Computed values

compound & space group & system & theory & remark & result \\
\hline
Pt2AuCu2Pd3 & C2/m & +3.6% uniaxial strain along [010], other dimensions held & DFT-r2SCAN & - & mean distance to the closest neighbouring atom 2.721 Å; shortest Pd–neighbor distance in the first coordination shell 2.721 Å; longest Pd–X distance (X = first-shell neighbor) 2.799 Å \\
Fe$_2$Ni$_7$ & P$\bar{6}$2m & - & optPBE-vdW & - & total magnetic moment per atom 1.0 μ_B/atom \\
MoPt2Se6 & C2/m & - & DFT-HSE06 & - & calculated energy band gap 0.0 eV \\
Ti2SiGeO8 & Pmma & - & rigid-ion Morse (force field) & without LO-TO splitting & top zone-centre optical mode 947 cm-1 \\